[HSE06] interstitial hydrogen in amorphous indium gallium magnesium oxide (In:Ga:Mg = 1:1:1) (remark: a learned potential made the glass; not checked against measurements; the RPA puts such levels lower in energy): sample-to-sample spread (1σ) in the +1/-1 transition level, with each charge at its most stable site and only the hydride form at charge -1 = 0.13 eV, standard deviation over samples of the +1/-1 occupancy level, each charge at its most stable site = 0.19 eV
[HSE06 (relaxed in HSE06)] H interstitial in amorphous In-W-O (In:W = 14:1) (remark: a learned potential made the glass; not checked against measurements; the RPA puts such levels lower in energy; single trapped electrons weren't searched, and may be lower in hybrids; some of its traps are shallow in r2SCAN, and may ionise in a larger cell): standard deviation over samples of the +1/-1 occupancy level, each charge at its most stable site = 0.16 eV